Simulation summary

With rev-vdW-DF2//r2SCAN+rVV10, we obtain for the reaction B(CH3)3(g) → B(CH3)2* + CH3* (dissociative adsorption; the two halves go to the two atoms of one dimer) at whichever two nearby dimer atoms give the lowest path (bare Si and bare Si) on bare (001) face of silicon in its (2×1) phase (2.36 nm² cell) (remark: not checked against measurements) an energy of adsorption of the unreacted species (exothermic taken as negative) of -0.68 eV and a ΔE from reactants at infinite separation to product of -1.97 eV.

With RPBE//r2SCAN+rVV10, we obtain for the reaction O-H* + V(NEtMe)4 → O-V(NEtMe)3* + HNEtMe (first ligand exchange) on α-cristobalite SiO2(101) surface with a single-silanol density of 4.9 nm⁻² (1.63 nm² cell) (remark: not checked against measurements) a precursor-state adsorption energy before reaction (negative = bound) of 0.35 eV and a ΔE_rxn from the separated reactants to the separated products, at the most favourable site found of -0.43 eV.

Calculations on the etch step (*Ge)3GeBr + HBr(g) → (*Ge)2GeBr2 + *GeH (HBr breaking the Ge-Ge back bond) on (111) surface of germanium with every outermost atom terminated by a single hydrogen atom (1.25 nm² cell) with RPBE//r2SCAN+rVV10 (remark: not checked against measurements) yield an adsorption energy of the pre-reaction complex (negative if exothermic) of 0.01 eV and an energy of the product state with respect to the non-interacting reactants of 1.07 eV.